Crystal	Space group	Case	Theory	Remark	Ideal strength in uniaxial strain (first peak of the true stress) [GPa]	Engineering tensile strain at the peak stress [%]
PtAl2 (platinum dialuminide)	Fm-3m	fluorite-type structure, uniaxial strain normal to (110), lateral lattice fixed	RPBE	not checked against measurements; in r2SCAN an instability sets in before the peak	21.6	21
Al3Sc	Pm-3m	L12 structure, in uniaxial strain normal to (111), lateral lattice held	RPBE	not checked against measurements	13.5	21